DFT results

Calculations on AuPd$_{3}$Fe (Cmcm) (at the lattice parameters of FePd$_{3}$Cu) with HSE06 yield a calculated band-gap energy of 0.0 eV.
Calculations on In$_{8}$Cu$_{2}$AuPd (I4/mmm) with GGA-PBEsol yield a calculated band-gap energy of 0.0 eV.
With HSE06, we obtain for CdCu$_{2}$GeTe$_{4}$ (Ama2) (at the lattice parameters of Cu$_{2}$CdSiTe$_{4}$) a calculated band-gap energy of 0.4 eV.
With HSE06, we obtain for Fe$_{4}$La$_{2}$AsPN$_{2}$ (Amm2) (ferromagnetic) (remark: doubtful: it relaxed to a cell whose proportions differ from the given one's by over 8%) a calculated band-gap energy of 0.0 eV.
With evGW0@r2SCAN, we obtain for WMo$_{3}$Mg$_{4}$N$_{8}$ (Imm2) a calculated band-gap energy of 1.3 eV.
Calculations on ZrPdCuIn (F-43m) with WC yield a calculated band-gap energy of 0.0 eV.
With r2SCAN+D3(BJ), we obtain for CBrAs (R3m) ((0001) biaxial strain, ε = -1.5%) a calculated band-gap energy of 3.0 eV.
Calculations on CrZr$_{4}$N$_{5}$ (R$\bar{3}$m) with LDA yield a calculated band-gap energy of 0.0 eV.
With HSE06, we obtain for Hg4ZnSeTe4 (I-4m2) (-2% biaxial strain in the (001) plane) a calculated band-gap energy of 0.2 eV.
With HSE06+D3, we obtain for CB$_{4}$Cl$_{6}$O (R3m) (P = 1.5 GPa) a calculated band-gap energy of 5.3 eV.
Calculations on CIn$_{4}$Cl$_{6}$O (R3m) with SCAN0 yield a calculated band-gap energy of 3.7 eV.
With B3PW91, we obtain for Y2CuAgSe4 (C2/m) (C2/m order with 100% unlike pairs) a calculated band-gap energy of 2.5 eV.
With HSE06, we obtain for GaCu$_{3}$ (Fm$\bar{3}$m) a calculated band-gap energy of 0.0 eV.
With LDA, we obtain for Cs2FeF5 (P4/mmm) a calculated band-gap energy of 0.9 eV.
With mTASK, we obtain for GaNa$_{2}$I$_{3}$ (C2/c) a calculated band-gap energy of 4.1 eV.
Calculations on cubic perovskite potassium manganese chloride ((111) biaxial strain, ε$_{∥}$ = -3%, ε$_{⊥}$ = 0) with HSE06 yield a calculated band-gap energy of 5.5 eV.